Simulation summary

DD-PBE0 on HSE06 geometries gives the O-Sn pair (O$_{i}$–Sn$_{Si}$) in α-quartz silicon(IV) oxide [P3$_{2}$21] (charge +2, spin 1, about C1 symmetry, nucleus: O with 1 O at 1.22 Å, part of the defect and with the most spin) an isotropic ¹⁷O hyperfine coupling a of -57.0 MHz, an axial ¹⁷O hyperfine coupling b (A∥ = a + 2b) of 58.9 MHz, a quadrupole coupling eQVzz/h of ¹⁷O of -7.52 MHz and a net spin on the atom (in its Voronoi cell) of 1.221 electrons.

r²SCAN on HSE06 geometries predicts that P on the O site in m-hafnium dioxide (charge 0, spin 1/2, on the O site with 3 Hf at a mean 2.08 Å, about C1 symmetry, nucleus: O with 4 Hf at 2.16 to 2.24 Å, 2.76 Å from the atom with the most spin) (remark: this charge is never the stable one; in a test radical the isotropic part was over 25% off the all-electron value) has an isotropic ¹⁷O hyperfine coupling a of -43.9 MHz and an axial ¹⁷O hyperfine coupling b (A∥ = a + 2b) of -10.7 MHz.

HSE06 hybrid DFT gives the H-Ge pair (H$_{i}$–Ge$_{Al}$) in corundum (aluminium oxide) (charge -1, spin 1/2, about C3 symmetry, nucleus: O with 3 Al at 1.80 to 1.90 Å, 2.46 Å from the atom with the most spin, mean of 3 alike) an isotropic ¹⁷O hyperfine coupling a of -50.3 MHz, an axial ¹⁷O hyperfine coupling b (A∥ = a + 2b) of -10.2 MHz, a quadrupole coupling eQVzz/h of ¹⁷O of 2.47 MHz, a field-gradient asymmetry η of 0.82, a net spin on the atom (in its Voronoi cell) of 0.069 electrons and a net s spin on the atom (in its PAW sphere) of 0.006 electrons.

r²SCAN on HSE06 geometries predicts that interstitial O next to interstitial O in HfZrO4 [Pc] (polar orthorhombic phase, Hf and Zr in alternate (001) planes, charge +1, spin 1/2, about C1 symmetry, nucleus: O with 1 O at 1.32 Å, 1 Zr at 2.18 Å and 1 Hf at 2.19 Å, part of the defect and with the most spin) (remark: this charge is never the stable one; in a test radical the isotropic part was over 25% off the all-electron value) has an isotropic ¹⁷O hyperfine coupling a of -64.2 MHz and an axial ¹⁷O hyperfine coupling b (A∥ = a + 2b) of -83.2 MHz.

PBEsol on HSE06 geometries predicts that Hg on the Ga site in indium gallium zinc oxide [P2/m] (Ga and Zn ordered in rows, charge 0, spin 1/2, about Cs symmetry, nucleus: O with 1 Hg at 2.09 Å and 3 In at 2.19 to 2.22 Å, 4.27 Å from the atom with the most spin) has an isotropic ¹⁷O hyperfine coupling a of -21.6 MHz, an axial ¹⁷O hyperfine coupling b (A∥ = a + 2b) of -21.4 MHz, a quadrupole coupling eQVzz/h of ¹⁷O of -5.00 MHz and a net spin on the atom (in its Voronoi cell) of 0.133 electrons.